Calculated properties

Rb2BaSnTe4 [I-42m] / r2SCAN+rVV10 / heat of formation: -1.15 eV per atom
NaBaBi [F-43m] / r2SCAN / heat of formation: -0.89 eV per atom
thiospinel CoRh2S4 / r2SCAN / heat of formation: -0.61 eV per atom
BaHgBO3 [C2/m] / r2SCAN / heat of formation: -2.27 eV per atom
In2CrAsTe3 [R3m] / r2SCAN / heat of formation: -0.41 eV per atom
Nd3CNCl2 [R3m] / r2SCAN+rVV10 / heat of formation: -1.66 eV per atom
LuRh2B [P6222] / r2SCAN / heat of formation: -0.78 eV per atom
Mn2FeReO8 [P2] / r2SCAN+U / heat of formation: -1.82 eV per atom
Na7Fe3O10 [C2/m] / r2SCAN+U / heat of formation: -1.57 eV per atom
magnesium pyrosulfate [Cmcm] / r2SCAN / heat of formation: -1.78 eV per atom
potassium metaborate [R3] / PBE / heat of formation: -2.24 eV per atom [expt.: KBO2 (R-3c): formation enthalpy -994.96 kJ/mol, or -2.578 eV/atom (298 K)]
TlAl3Te5 [Cm] / r2SCAN+rVV10 / heat of formation: -0.49 eV per atom
SrLa2Si2O8 [R-3m] / r2SCAN / heat of formation: -3.45 eV per atom
spinel Dy2CdS4 / r2SCAN+rVV10 / heat of formation: -1.95 eV per atom
La4O4(O2)F2 [Pmm2] / r2SCAN / heat of formation: -3.59 eV per atom
Cs2K2PdPt [P-6m2] / r2SCAN / heat of formation: 0.02 eV per atom
α-RuP4 [P21/c], no spin / r2SCAN / heat of formation: -0.51 eV per atom
mercuric oxide [I4/m] / r2SCAN+rVV10 / heat of formation: -0.35 eV per atom [expt.: HgO (red, orthorhombic, Pnma): formation enthalpy -90.71 kJ/mol (298.15 K)]
KRaCl3 [Cmcm] / r2SCAN+rVV10 / heat of formation: -2.65 eV per atom
lutetium hafnate [C2/m] / HSE06 / heat of formation: -3.61 eV per atom
LiNi2O4 [P2/m] / r2SCAN / heat of formation: -1.30 eV per atom
HfZnGeO [P4/nmm] / HSE06 / heat of formation: -1.31 eV per atom
NaLi3Cl4 [R-3m] / HSEsol / heat of formation: -1.97 eV per atom
calcium oxide [I-43m] / r2SCAN / heat of formation: -2.88 eV per atom [expt.: CaO (rock salt, Fm-3m): formation enthalpy -151.7 kcal/mol]
Ca3La3Au8 [R3] / r2SCAN / heat of formation: -0.87 eV per atom
LiMnO3 [Cc] / r2SCAN / heat of formation: -1.73 eV per atom
Li2Pd3O7 [P3] / r2SCAN / heat of formation: -0.90 eV per atom
Ba2FeUO6 [Fm-3m] / PBE / heat of formation: -2.68 eV per atom
RaBe2N2 [I4/mcm] / HSE06 / heat of formation: -0.92 eV per atom
gold(I) chloride [Cmme] / r2SCAN+D4 / heat of formation: -0.31 eV per atom [expt.: AuCl (I41/amd): formation enthalpy -35 kJ/mol (298 K)]
NSF3 [Pnma] / r2SCAN+D4 / heat of formation: -0.93 eV per atom
Cs2MnSnTe4 [I-42m] / PBE / heat of formation: -0.57 eV per atom